With rev-vdW-DF2, we obtain for the band of the antisymmetric C-H stretch of CH3 bonded to N (the lower in wavenumber of 2 such; 2 modes per cell) at the reacting site after the step O-H* + SiMe2(NMe2)2 → O-SiMe2(NMe2)* + HNMe2 on α-cristobalite SiO2(101) with a single-silanol density of 4.9 nm⁻² (lateral cell size 1.6 nm²) (remark: the product may have lower forms) a mean internuclear distance r of the bonds taking part in the stretch of 1.105 Å.
Calculations on an O vacancy with added 2 F near the interface of amorphous Al2O3 on amorphous In3GaZn2O8 (0.4 Å into the amorphous Al2O3 from interface 2) with HSE06 (remark: one site in one model; shallow levels aren't counted; includes a wider rearrangement of the stack) yield a most stable charge state over the full E_F range of the a-In3GaZn2O8 bandgap of 0.00 e.
With LAK on r2SCAN geometries, we obtain for an O atom (bonded to 1 In, 1 Ga and 1 Zn at 1.82 to 2.24 Å) in a-InGaZnO4 (cooling rate 270 K/ps) (undefected host, quenched structure no. 7) (remark: such values missed their lab check; a learned potential made the glass) a ¹⁷O NMR quadrupolar coupling parameter C_Q of 5.31 MHz.
With ωB97X-D3(BJ), we obtain for gaseous VCl3(NHMe)⁻ (triplet, anion of: trichloro(methylamido)vanadium) a net atomic charge of vanadium in the Hirshfeld scheme of 0.25 e, a lowest net atomic charge on Cl from Hirshfeld population analysis of -0.37 e, a most positive Cl net atomic charge by Hirshfeld partitioning of -0.35 e, a Hirshfeld charge on the methylamido ligand of -0.19 e, a Hirshfeld spin density on V of 1.83 and a minimum Hirshfeld spin population on any Cl atom of 0.04.
Calculations on SiI4* dissociation to SiI3* + I* over Si-precovered, Si-terminated tetragonal MoSi2(112) (7.3 adatoms/nm²) (simulation cell of 1.24 nm² in the surface plane) with harmonic transition-state theory on RPBE//rev-vdW-DF2 (remark: the search may have missed a lower arrangement of the layer; the reactant is unbound in this method, so this means little) yield a log10 k_f(200 °C) in s⁻¹ of 6.8, a log10 k_f(300 °C) in s⁻¹ of 7.8 and a log10 k_f(400 °C) in s⁻¹ of 8.6.
With rev-vdW-DF2//r2SCAN+rVV10, we obtain for the reaction MoCl5 → MoCl5* (between the inhibitors) at a full inhibitor layer of bis(dimethylamino)dimethylsilane (bound by SiMe2(NMe2)2 + H* → SiC4H12N* + C2H7N; 1.8 per nm²) on amorphous Al2O3 surface with an OH density of 7.2 nm⁻² (lateral cell area: 1.11 nm²) (remark: not checked against measurements; one patch of a glass that a learned potential made; the slab has a lower form; the top may be a constrained point on the way into the layer) a ΔE‡ relative to the separated reactants of -0.35 eV and an activation barrier from the adsorbed state of 0.27 eV.
With r2SCAN-D4//ωB97X-D3(BJ), we obtain for gaseous PF2Cl (name: chlorodifluorophosphine) (remark: not checked against measurements) an adiabatic ionization energy of 10.37 eV, an EA_ad of 0.72 eV and a vertical detachment energy of the anion of 3.24 eV.
With HSE06 ΔSCF on r2SCAN geometries, we obtain for a Zn atom (with a share of the trapped electrons; neighbours O at 2.01, 2.04 and 2.08 Å; nearest metal Zn at 2.50 Å; 1.87 Å from the defect) at an O vacancy holding one H (charge -1; as H on metal; the missing O was bonded to 4 Zn; nearest metals Zn at 1.6 Å, Zn at 1.8 Å, Zn at 1.9 Å, Zn at 2.1 Å and Zn at 2.9 Å) in amorphous Ga-Zn mixed oxide with a molar Ga-to-Zn ratio of 1:2 (remark: not checked against measurements; a learned potential made the glass; it may ionize in a larger cell; metals trap two of the electrons, and in HSE06 such forms are almost never as stable as charge +1; without the cell's charged background, about 0.2 eV higher per unit of positive charge) a Zn 2p XPS binding energy shift vs. the mean over Zn atoms in the defect-free film of -0.33 eV.
Calculations on a C atom (bonded to H, C and N; 4.3 Å above the adsorbate-free surface's top heavy atom) of intact adsorbed imidazole on TiN(100) (clean surface) (surface coverage 0.86 nm⁻²) with r2SCAN ΔSCF on r2SCAN+rVV10 geometries (remark: not checked against measurements; the hole is probably overscreened in this small cell; a charge-transfer final state, so the main line may lie higher) yield a core-level C 1s binding-energy shift (relative to C bonded to H, C and N in gaseous imidazole, 1.37 and 1.37 Å from its heavy neighbours, after adding the adsorbate-free surface's work function) of -2.02 eV and a final-state (screening) part of the C 1s shift (relative to C bonded to H, C and N in gaseous imidazole, 1.37 and 1.37 Å from its heavy neighbours, after adding the adsorbate-free surface's work function) of -3.19 eV.
With ωB97X-D3(BJ), we obtain for the entrance-channel complex of the gas-phase Rh(CH2CHCH2)(CO) + Si2H6 → Rh(CH2CHCH2)(SiH3)2(CO) oxidative addition (singlet spin state) an entropy difference ΔS vs. free reactants (298 K, 1 bar) of -164.8 J/(mol K), an additional inter-reactant Rh–H bond distance of 1.63 Å, a MBO(Rh–H) for the additional bond between reactants 1 and 2 of 0.51 and a net Hirshfeld charge on the first reactant moiety of 0.13 e.
With scalar-relativistic r2SCAN, we obtain for the titanium–gallium neutral-atom pair in isolation (lowest-energy state found, zero impact parameter, as a function of c.m. collision energy) (remark: not checked against measurements; r2SCAN's free Ti atom has a configuration that isn't the lowest in CCSD(T)) a r_min(E = 1 eV) of 1.885 Å, a r_min(E = 3 eV) of 1.760 Å, a r_min(E = 10 eV) of 1.521 Å, a r_min(E = 30 eV) of 1.262 Å and a r_min(E = 100 eV) of 0.988 Å.
With PBEsol ΔSCF on r2SCAN+rVV10 geometries, we obtain for a Ga atom (in CH3Ga; bonded to C, and to 2 Ni and 2 Si of the surface) of reacted GaMe3 (split into CH3Ga (on Ni and Si) and 2 × CH3 (on Si)) on clean NiSi(010) (Pnma setting, b the shortest axis) (surface coverage 0.89 nm⁻²) (remark: not checked against measurements; the thin slab distorts; the surface is metastable, as it has a lower form; other products may be lower) a core-level Ga 2p3/2 binding-energy shift (relative to Ga bonded to 3 C in gaseous GaMe3, after adding the adsorbate-free surface's work function) of -2.17 eV.
With LAK on r2SCAN geometries, we obtain for a Zn atom (bonded to 4 O; 3.94 Å from the defect) at interstitial H (charge -1; as H on metal; nearest metals Zn at 1.6 Å, Zn at 1.7 Å, Zn at 2.2 Å, Zn at 2.8 Å and Zn at 3.2 Å) in amorphous Ga-Zn mixed oxide with a molar Ga-to-Zn ratio of 1:5 (remark: such values missed their lab check; a learned potential made the glass; usually not the lowest form at this charge; includes a lasting rearrangement of the glass) a C_Q (e²qQ/h) of ⁶⁷Zn of 13.8 MHz.
With r2SCAN+rVV10//rev-vdW-DF2, we obtain for the reaction of adsorbed TiF4 with adsorbed AlCl2 to give adsorbed AlCl2F and adsorbed TiF3 on Al-terminated γ-TiAl(110) (remark: this method puts whole depositions too far uphill; the energy of spin polarization is rev-vdW-DF2's; the slab's lower magnetic state isn't used) a ΔE_rxn (species adsorbed separately) of 0.52 eV.
Calculations on a Zn atom (bonded to 4 O; 2.51 Å from the defect) at interstitial H (charge +1; as a hydroxyl; nearest metals Zn at 2.5 Å, Zn at 2.6 Å, In at 2.6 Å, In at 2.6 Å and Zn at 2.8 Å) in amorphous In-Zn mixed oxide with a molar In-to-Zn ratio of 1:2 with r2SCAN (remark: such values missed their lab check; a learned potential made the glass) yield a C_Q (e²qQ/h) of ⁶⁷Zn of 28.6 MHz and an asymmetry η_Q of the quadrupole coupling tensor of 0.73.
With RPBE ΔSCF on r2SCAN+rVV10 geometries, we obtain for a C atom (in C12H13Ru; bonded to 2 H and 2 C; one of 2 alike) of reacted (benzene)(1,3-cyclohexadiene)ruthenium (split into C12H13Ru (on Al and Ru) and H (on Ru)) on RuAl(110) (clean surface) (surface coverage 1.00 nm⁻²) (remark: not checked against measurements; other products may be lower; the hole is probably overscreened in this small cell; a charge-transfer final state, so the main line may lie higher) a core-level C 1s binding-energy shift (relative to C bonded to 2 H and 2 C in gaseous Ru(C6H6)(chd), after adding the adsorbate-free surface's work function) of 0.14 eV.